Calculations on MnIn12 (Im-3) (1 GPa) with r²SCAN yield a 589 nm reflectivity of 85.18 %, a RI at 589 nm of 1.566, an extinction coefficient k at 589 nm of 5.973, a RI at 193 nm of 0.216 and an extinction coefficient k at 193 nm of 1.895.